Calculated properties

NiCu8Zn3 (Pm) by r2SCAN → stiffness matrix element C<sub>44</sub> 26.9 GPa, stiffness matrix element C<sub>55</sub> 87.9 GPa, stiffness matrix element C<sub>66</sub> 90.4 GPa, stiffness matrix element C<sub>15</sub> 0.7 GPa, stiffness matrix element C<sub>25</sub> 0.1 GPa, stiffness matrix element C<sub>35</sub> 0.8 GPa
La2 Sc1 Zn3 (#194) by r2SCAN (remark: elastically unstable) → stiffness matrix element C<sub>11</sub> 54.2 GPa, stiffness matrix element C<sub>12</sub> 60.5 GPa, stiffness matrix element C<sub>13</sub> 40.2 GPa, stiffness matrix element C<sub>33</sub> 110 GPa, stiffness matrix element C<sub>44</sub> 26.0 GPa
Cu4Ga3AlSe8 (P1) by r2SCAN → stiffness matrix element C<sub>45</sub> 0.0 GPa, stiffness matrix element C<sub>46</sub> 0.0 GPa, stiffness matrix element C<sub>56</sub> 0.0 GPa
Mg1 Pd9 Ti2 (#123) by r2SCAN → stiffness matrix element C<sub>11</sub> 225 GPa, stiffness matrix element C<sub>12</sub> 149 GPa, stiffness matrix element C<sub>13</sub> 145 GPa, stiffness matrix element C<sub>33</sub> 219 GPa, stiffness matrix element C<sub>44</sub> 99.4 GPa, stiffness matrix element C<sub>66</sub> 105 GPa
Ca3MgNi2 (C2/m) by r²SCAN+rVV10 (remark: elastically unstable) → stiffness matrix element C<sub>44</sub> 19.2 GPa, stiffness matrix element C<sub>55</sub> 11.8 GPa, stiffness matrix element C<sub>66</sub> 4.5 GPa, stiffness matrix element C<sub>15</sub> -4.2 GPa, stiffness matrix element C<sub>25</sub> -6.4 GPa, stiffness matrix element C<sub>35</sub> -5.8 GPa
Fe5CuAl6 (Cmmm) by r2SCAN → stiffness matrix element C<sub>44</sub> 96.6 GPa, stiffness matrix element C<sub>55</sub> 104 GPa, stiffness matrix element C<sub>66</sub> 138 GPa
Ba1 Mg2 O7 Si2 (#15) by r2SCAN → stiffness matrix element C<sub>46</sub> -1.5 GPa
Al2 Ir3 Mn1 (#164) by r2SCAN → stiffness matrix element C<sub>11</sub> 424 GPa, stiffness matrix element C<sub>12</sub> 163 GPa, stiffness matrix element C<sub>13</sub> 139 GPa, stiffness matrix element C<sub>33</sub> 438 GPa, stiffness matrix element C<sub>44</sub> 125 GPa, stiffness matrix element C<sub>14</sub> -23.7 GPa